Computed values

B3LYP predicts that Zn4CdSeTe4 (#8) has a computed largest spacing between adjacent energy levels near the Fermi level of 2.254 eV and a computed gap between the highest occupied and lowest unoccupied levels of 2.254 eV.

PBEsol predicts that a Se atom occupying a P lattice site (Se_P) (next to 4 Al) in Al4InP5 (#82) (1 of 15 replaced) has a computed largest spacing between adjacent energy levels near the Fermi level of 1.596 eV and a computed gap between the highest occupied and lowest unoccupied levels of 0.000 eV.